Simulation summary

reaction Ir(MeCp)(cod)* → Ir(MeCp)* + cod* on Ir(111) precovered with 0.6 (MeCp) per nm², 1.61 nm² cell, cod: 1,5-cyclooctadiene / harmonic transition-state theory on rev-vdW-DF2 (remark: this method missed its lab check on clean surfaces' barriers; DFT didn't follow the whole path; may be too fast, as any rise to the separated fragments isn't counted) / log10 k_fwd (s⁻¹) at 200 °C: -5.6 / log10 k_fwd (s⁻¹) at 300 °C: -2.3 / log10 k_fwd (s⁻¹) at 400 °C: 0.0 / common logarithm of the reaction probability per surface collision from the gas phase at 300 °C, layer blocking not included: -9.9
reaction Ru(EtCp)(dmpd)* → Ru(EtCp)* + dmpd* on Ru(10-15) precovered with 1.2 (EtCp) per nm², 1.69 nm² cell, dmpd: 2,4-dimethylpentadienyl / harmonic transition-state theory on rev-vdW-DF2 (remark: this method missed its lab check on clean surfaces' barriers; may be too fast, as any rise to the separated fragments isn't counted) / log10 k_fwd (s⁻¹) at 200 °C: 11.5 / log10 k_fwd (s⁻¹) at 300 °C: 11.7 / log10 k_fwd (s⁻¹) at 400 °C: 11.8 / common logarithm of the reaction probability per surface collision from the gas phase at 300 °C, layer blocking not included: 0.0
reaction MoHCp(CO)3* + O* → MoH(cyclo[CCHCHCHCH])(CO)3* + OH* on Mo(110) precovered with 11.4 O per nm², cell cross-section 1.75 nm^2 / harmonic transition-state theory on r2SCAN+rVV10//rev-vdW-DF2 (remark: the same calculation in rev-vdW-DF2 missed its lab check on clean surfaces' barriers; a bond is so stretched that an adsorbate may be little more than its pieces; it may split as it lands; the layer rearranges into a lower form than its reference; the layer has a lower arrangement that the search missed; the barrier may be far too high, as the path may not begin at the reactant's lowest pose; the layer rearranges into a higher form than its reference, and a lower one may exist; may be too fast, as any rise to the separated fragments isn't counted) / log10 k_fwd (s⁻¹ per site, unit coverages) at 200 °C: -13.6 / log10 k_fwd (s⁻¹ per site, unit coverages) at 300 °C: -9.1 / log10 k_fwd (s⁻¹ per site, unit coverages) at 400 °C: -5.9
reaction SiH3CH3* → SiH2CH3* + H* on Si-terminated MnP-type RhSi(011) (axes b < a < c) precovered with 4.4 PF3 per nm², cell cross-section 1.58 nm^2 / harmonic transition-state theory on rev-vdW-DF2 (remark: this method missed its lab check on clean surfaces' barriers) / log10 k_fwd (s⁻¹) at 200 °C: 10.0 / log10 k_fwd (s⁻¹) at 300 °C: 10.1 / log10 k_fwd (s⁻¹) at 400 °C: 10.2 / log10 kb (s⁻¹ per site, unit coverages) at 300 °C: 8.4
dissociation of adsorbed O₂ into 2 O adatoms on Rh(111) with CO preadsorbed at 9.9 nm⁻², cell cross-section 1.01 nm^2 / harmonic transition-state theory on r2SCAN+rVV10//rev-vdW-DF2 (remark: the same calculation in rev-vdW-DF2 missed its lab check on clean surfaces' barriers; the slab's lower magnetic state isn't used) / log10 k_fwd (s⁻¹) at 200 °C: 10.3 / log10 k_fwd (s⁻¹) at 300 °C: 10.7 / log10 k_fwd (s⁻¹) at 400 °C: 11.1 / log10 kb (s⁻¹ per site, unit coverages) at 300 °C: -10.6
the reaction CH2C(CH)CH2* → CH2C(CH)CH* + H* on Al/Ru-terminated RuAl(110) / harmonic transition-state theory on r2SCAN+rVV10//rev-vdW-DF2 (remark: the same calculation in rev-vdW-DF2 missed its lab check on barriers; the slab's lower magnetic state isn't used) / log10 k_fwd (s⁻¹) at 200 °C: 8.3 / log10 k_fwd (s⁻¹) at 300 °C: 9.1 / log10 k_fwd (s⁻¹) at 400 °C: 9.7 / log10 kb (s⁻¹ per site, unit coverages) at 300 °C: 7.7
the reaction Al(C2H5)3* → Al(C2H5)2* + C2H5* on Al/Ni-terminated NiAl(110) precovered with 2.4 dmap per nm², 1.64 nm² cell, dmap: 1-dimethylamino-2-propoxide / harmonic transition-state theory on rev-vdW-DF2 (remark: this method missed its lab check on clean surfaces' barriers; it may split as it lands; the layer has a lower arrangement that the search missed; the saddle has no imaginary mode on a rigid slab; may be too fast, as any rise to the separated fragments isn't counted) / log10 k_fwd (s⁻¹) at 200 °C: 1.5 / log10 k_fwd (s⁻¹) at 300 °C: 2.8 / log10 k_fwd (s⁻¹) at 400 °C: 3.7
the reaction Zr(N(CH3)2)4* + H* → Zr(N(CH3)2)3* + HN(CH3)2* on Al-terminated D023-ZrAl3(110) / harmonic transition-state theory on rev-vdW-DF2 (remark: this method missed its lab check on barriers) / log10 k_fwd (s⁻¹ per site, unit coverages) at 200 °C: 0.7 / log10 k_fwd (s⁻¹ per site, unit coverages) at 300 °C: 2.9 / log10 k_fwd (s⁻¹ per site, unit coverages) at 400 °C: 4.5 / log10 kb (s⁻¹ per site, unit coverages) at 300 °C: -1.5
reaction SiH2I2* → SiH2I* + I* on Si-terminated CoSi2(111) precovered with 2.7 Me-amd per nm², 1.49 nm² cell, Me-amd: N,N'-dimethylacetamidinate / harmonic transition-state theory on rev-vdW-DF2 (remark: this method missed its lab check on clean surfaces' barriers; the layer has a lower arrangement that the search missed; the barrier may be too low, as DFT didn't follow the whole path) / log10 k_fwd (s⁻¹) at 200 °C: 9.7 / log10 k_fwd (s⁻¹) at 300 °C: 10.2 / log10 k_fwd (s⁻¹) at 400 °C: 10.5 / common logarithm of the reaction probability per surface collision from the gas phase at 300 °C, layer blocking not included: -0.5
Al(CH₃)₂Cl* dissociation to Al(CH₃)Cl* and CH₃* on Al-precovered, Al-terminated Al₃Ti(110) (17.1 added atoms/nm²), cell cross-section 1.4 nm^2 / harmonic transition-state theory on r2SCAN+rVV10//rev-vdW-DF2 (remark: the same calculation in rev-vdW-DF2 missed its lab check on clean surfaces' barriers; the barrier may be too high, as the path starts above the reactants' lowest state; may be too fast, as any rise to the separated fragments isn't counted) / log10 k_fwd (s⁻¹) at 200 °C: 9.9 / log10 k_fwd (s⁻¹) at 300 °C: 10.3 / log10 k_fwd (s⁻¹) at 400 °C: 10.6 / log10 of the reactive sticking coefficient at 300 °C: -0.1
reaction Al(N(CH3)2)3* → Al(N(CH3)2)2* + N(CH3)2* on Al-terminated θ-CuAl2(001) precovered with 1.1 iPr-amd per nm², 1.83 nm² cell, iPr-amd: N,N'-diisopropylacetamidinate / harmonic transition-state theory on RPBE//rev-vdW-DF2 (remark: the surface itself rearranges; may be too fast, as any rise to the separated fragments isn't counted) / log10 k_fwd (s⁻¹) at 200 °C: 3.4 / log10 k_fwd (s⁻¹) at 300 °C: 5.2 / log10 k_fwd (s⁻¹) at 400 °C: 6.5